At the harmonic transition-state theory on RPBE//rev-vdW-DF2 level, the reaction Ir(C2H4)2(Cp)* → Ir(cyclo[CCHCHCHCH])(C2H4)2* + H* on Ir(211) precovered with 7.7 CO per nm² (1.82 nm² cell) (remark: the barrier may be far too high, as the top wasn't joined to the reactant; no saddle, as the path falls straight to the products; may be too fast, as any rise to the separated fragments isn't counted; the reactant is unbound in this method, so this means little) shows a log10 of the forward rate constant in s⁻¹ (200 °C) of -5.0, a log10 of the forward rate constant in s⁻¹ (300 °C) of -2.0 and a log10 of the forward rate constant in s⁻¹ (400 °C) of 0.1.

According to harmonic transition-state theory on r2SCAN+rVV10//rev-vdW-DF2, H elimination from adsorbed Ru(dmpd)2, Ru(dmpd)2* → Ru(CH₃C(CH₂)CHC(CH₂)CH₂)(dmpd)* + H*, on Ru(101̄5) at a NH precoverage of 5.9 nm⁻² (1.69 nm² cell, dmpd: 2,4-dimethylpentadienyl) (remark: the same calculation in rev-vdW-DF2 missed its lab check on clean surfaces' barriers; the layer rearranges into a higher form than its reference, and a lower one may exist; the search may have missed a lower arrangement of the layer; may be too fast, as any rise to the separated fragments isn't counted) has a log10 of the forward rate constant in s⁻¹ (200 °C) of 8.9, a log10 of the forward rate constant in s⁻¹ (300 °C) of 9.6, a log10 of the forward rate constant in s⁻¹ (400 °C) of 10.1 and a log10 of the reaction probability per collision from the gas (300 °C, if the layer doesn't block it) of 0.0.

At the harmonic transition-state theory on rev-vdW-DF2 level, the reaction Mo(CH2CHCH2)Cp(CO)2* → Mo(CH2CHCH2)(CO)2* + (Cp)* on Mo(321) precovered with 10.8 NH per nm² (1.67 nm² cell) (remark: this method missed its lab check on clean surfaces' barriers; an adsorbed state may be short-lived; it may split as it lands; the path may rise further; only an estimate, as no saddle converged; may be too fast, as any rise to the separated fragments isn't counted) shows a log10 of the forward rate constant in s⁻¹ (200 °C) of -7.6, a log10 of the forward rate constant in s⁻¹ (300 °C) of -4.1 and a log10 of the forward rate constant in s⁻¹ (400 °C) of -1.6.

According to harmonic transition-state theory on rev-vdW-DF2, the conversion of adsorbed Rh(CH₃)(CO)₂ and adsorbed hydrogen into adsorbed Rh(CO)₂ and adsorbed CH₄ on Rh(100) (remark: this method missed its lab check on barriers; the saddle is only one stage's, and another may be higher; DFT didn't follow the whole path) has a log10 of the forward rate constant in s⁻¹ (200 °C, per site at unit coverages) of 7.1, a log10 of the forward rate constant in s⁻¹ (300 °C, per site at unit coverages) of 8.1, a log10 of the forward rate constant in s⁻¹ (400 °C, per site at unit coverages) of 8.9 and a log10 of the backward rate constant in s⁻¹ (300 °C, per site at unit coverages) of 5.8.

According to harmonic transition-state theory on rev-vdW-DF2, the elementary step Co(CH₂CHCH₂)(CO)₃* + H* → Co(CO)₃* + CH₃CHCH₂* on Co/Si-terminated CoSi₂(110) (remark: this method missed its lab check on barriers; an adsorbed state has a lower form, perhaps behind a barrier; the path may rise further; only an estimate, as no saddle converged) has a log10 of the forward rate constant in s⁻¹ (200 °C, per site at unit coverages) of 8.8, a log10 of the forward rate constant in s⁻¹ (300 °C, per site at unit coverages) of 9.3 and a log10 of the forward rate constant in s⁻¹ (400 °C, per site at unit coverages) of 9.7.

At the harmonic transition-state theory on optB88-vdW//rev-vdW-DF2 level, Me-amd loss from adsorbed Al(Me-amd)I2 on Al-terminated NiAl(100), giving adsorbed AlI₂ and adsorbed Me-amd (Me-amd: N,N'-dimethylacetamidinate) (remark: the same calculation in rev-vdW-DF2 missed its lab check on barriers; a bond is so stretched that an adsorbate may be little more than its pieces; the surface itself rearranges; only an estimate, as no saddle converged; further bonds break past the saddle) shows a log10 of the forward rate constant in s⁻¹ (200 °C) of 1.4, a log10 of the forward rate constant in s⁻¹ (300 °C) of 3.2 and a log10 of the forward rate constant in s⁻¹ (400 °C) of 4.6.

At the harmonic transition-state theory on optB88-vdW//rev-vdW-DF2 level, the reaction HfNBr3* → HfBr3* + N* on Hf/N-terminated HfN(100) (remark: the same calculation in rev-vdW-DF2 missed its lab check on barriers; no saddle, and the path may rise further) shows a log10 of the forward rate constant in s⁻¹ (200 °C) of -18.2, a log10 of the forward rate constant in s⁻¹ (300 °C) of -12.8, a log10 of the forward rate constant in s⁻¹ (400 °C) of -9.0 and a log10 of the backward rate constant in s⁻¹ (300 °C, per site at unit coverages) of 11.6.

At the harmonic transition-state theory on rev-vdW-DF2 level, the reaction Ti(CH3)2Cp2* → Ti(cyclo[CCHCHCHCH])(CH3)2(Cp)* + H* on Si-terminated C54-TiSi2(111) precovered with 5.5 I per nm² (1.82 nm² cell) (remark: this method missed its lab check on clean surfaces' barriers; the surface itself rearranges; the layer rearranges into a higher form than its reference, and a lower one may exist; may be too fast, as any rise to the separated fragments isn't counted) shows a log10 of the forward rate constant in s⁻¹ (200 °C) of -0.8, a log10 of the forward rate constant in s⁻¹ (300 °C) of 1.5, a log10 of the forward rate constant in s⁻¹ (400 °C) of 3.1 and a log10 of the reaction probability per collision from the gas (300 °C, if the layer doesn't block it) of -11.3.